Calculated properties

Crystal  Symmetry  Case  Method  Result
monoclinic CoFeLa2O6  C2/m, no. 12  -  PET-OMat-S (machine-learned potential)  mean atomic volume 11.9 Å³ per atom
Na2ClBr  R-3m  -  GGA-PBE  computed bandgap 4.02 eV
tetragonal SnCdO2  P4mm, no. 99  under 2 GPa pressure  GGA-PBEsol  computed smallest valence-to-conduction band gap at the same k-point 0.987 eV
CdZn5S3Se3  Cm  +3% biaxial strain in the (100) plane, other dimensions held  DFT-LDA  hole effective mass (harmonic mean over directions) 0.294 m_0; average in-plane stress (σ_xx + σ_yy)/2 (tensile > 0) 4.454 GPa